Simulation summary

Q: What does DFT-PBEsol give for Hf6ZrTiPd4 (I4mm)?
A: The E_f is -0.5 eV atom⁻¹.

Task: estimate the r2SCAN+SOC result for Sn2Te5 (C2/m) (remark: doubtful: it includes the strain energy of another functional's geometry).
Answer: E_f -0.1 eV atom⁻¹